Simulation summary

When monoclinic Ge2MgMnO6 (C2/c, monoclinic) is calculated with r²SCAN+U, the bulk over shear modulus is 1.96, the longitudinal sound speed is 6.64 km/s, the transverse sound speed is 3.66 km/s, the mean sound speed is 4.08 km/s, the Debye temperature is 539 K and the minimum lattice thermal conductivity is 1.5 W/(m K). We ran DFT (r2SCAN) on rhombohedral CrMg2S8Ti3 (R-3m, rhombohedral) and found that its bulk over shear modulus is 3.17, its longitudinal sound speed is 6.22 km/s, its transverse sound speed is 2.93 km/s, its mean sound speed is 3.30 km/s, its Debye temperature is 364 K and its minimum lattice thermal conductivity is 0.92 W/(m K). We ran DFT (r2SCAN) on orthorhombic Ho2Rh3Sn5 (Cmc2_1, orthorhombic) (remark: metallic, and in good metals electrons carry most of the heat) and found that its bulk over shear modulus is 2.49, its longitudinal sound speed is 4.18 km/s, its transverse sound speed is 2.14 km/s, its mean sound speed is 2.39 km/s, its Debye temperature is 259 K and its minimum lattice thermal conductivity is 0.62 W/(m K). When monoclinic IrNi2 (C2/m, monoclinic) is calculated with DFT (r2SCAN) (remark: metallic, and in good metals electrons carry most of the heat), the bulk over shear modulus is 2.38, the longitudinal sound speed is 5.18 km/s, the transverse sound speed is 2.69 km/s, the mean sound speed is 3.01 km/s, the Debye temperature is 391 K and the minimum lattice thermal conductivity is 1.1 W/(m K).